Calculated properties

compound & space group & method & result \\
\hline
Ce4PaS10 & #87 & r2SCAN & net spin moment (with spin-orbit coupling) 0.94 μB per formula unit \\
Ag2Al2Mg & #12 & r2SCAN & bulk modulus 84 GPa \\
Cs2O8P2Sn & #147 & r2SCAN shifted to the HSE06 gap & refractive index at long wavelengths 1.61; electronic permittivity 2.60; refractive index at 589 nm 1.63; birefringence at long wavelengths 0.001; birefringence at 589 nm 0.001; Abbe number 63 \\
Y2CoMnO6 & P21/c & r2SCAN+U & mean spins with what they induce (Co) 3 μB; mean spins with what they induce (Mn) 3 μB \\